Calculated properties

Within r2SCAN+D4, triclinic AlSb2S2Br5 in P-1, no. 2 is found to have a ΔE_f of -0.8 eV atom⁻¹.

CsAlBr4 in I41/a was studied in r2SCAN+rVV10, where its ΔE_f equals -1.6 eV atom⁻¹.